Computed values

Calculations on HfRh2Cu [P4/mmm] with DFT (r2SCAN) (remark: metallic, and in good metals electrons carry most of the heat) yield a Wiedemann–Franz estimate of κe at T = 300 K of 34 W/(m K), a B/G of 2.35, a longitudinal sound velocity of 5.07 km/s, a vt of 2.64 km/s, a Debye sound velocity vD of 2.96 km/s, a characteristic Debye temperature Θ of 360 K and a minimum lattice contribution to the thermal conductivity of 0.97 W/(m K). With r2SCAN+SOC, we obtain for RbTlGeSe2S [C2/m] a r2SCAN-calculated gap including spin-orbit effects of 1.77 eV. Calculations on Cs2AgHCl6 [P42/mnm] with r2SCAN+rVV10 yield a Vzz(H) of 0.37 ×10²¹ V/m², an asymmetry parameter of the electric field gradient at H of 0.06, a H quadrupolar coupling constant CQ (absolute value) of 0.026 MHz and a highest H NQR frequency of 0.020 MHz. With DFT (r2SCAN), we obtain for RuSbTe [Pmn2_1] an electronic density of states N(EF) with SO coupling of 0.48 per eV per atom. With DFT (r2SCAN), we obtain for LaIr4Zn [P-6m2] a bandwidth of hyperbolic dispersion of 0.00 eV and an average interband ε₂ between 800 and 2500 nm of 57. With DFT (r2SCAN), we obtain for rock-salt GeS an electronic DOS at the Fermi energy of 0.003 per eV per atom. Calculations on Sc5AgGa2 [I4/mcm] with DFT (r2SCAN) yield a magnetization M of 0.0 Bohr magnetons per atom. Calculations on Ni2AuIn [Fm-3m] with DFT (r2SCAN) yield an absorption cross section per unit volume of a small sphere in water from 400 to 700 nm of 20 μm²/μm³ and an absorption cross section per unit volume of a small sphere in water from 700 to 1350 nm of 7.0 μm²/μm³. Calculations on Pd7Bi2SbAs2 [I4/mmm] with DFT (r2SCAN) yield a Vzz(Bi) of -13.4 ×10²¹ V/m², an asymmetry parameter of the electric field gradient at Bi of 0.05, a Bi quadrupolar coupling constant CQ (absolute value) of 137 MHz, a highest Bi NQR frequency of 22.8 MHz, a Vzz(Sb) of 11.9 ×10²¹ V/m² and an asymmetry parameter of the electric field gradient at Sb of 0.01. Calculations on C14H19NO4 [P-1] with r2SCAN+SOC yield a spin-orbit-induced spin splitting in the valence band of 0.00 meV, a VB spin-splitting coefficient α of 0.00 eV Å, an energy separation of the spin-split conduction bands of 0.00 meV and a conduction band spin splitting parameter αc of 0.00 eV Å. Calculations on SrCu2AlSi [Imm2] with DFT (r2SCAN) yield an ε1 at 633 nm of 2.8 and an absorptive part ε2 of the complex permittivity for 633 nm light of 13. With DFT (r2SCAN), we obtain for Ba2CmF8 [C2/m] an electron m* (∥ b) of 4.3 m₀ and a me* at 2° from c of 6.2 m₀.